According to PBEsol, BaPdAgGa [R3m] has a Debye temperature from elastic wave velocities of 192.8 K.

According to MACE-MPA-0 (machine-learned potential), rhombohedral germanium monotelluride (+1% uniaxial strain along [1-100], other dimensions held) (remark: without LO-TO splitting) has a highest-frequency Γ mode without LO–TO splitting of 141 1/cm. When unstrained GeTe (rhombohedral, R3m) is measured, the highest zone-centre phonon is 140 cm⁻¹ (A1 mode, Raman).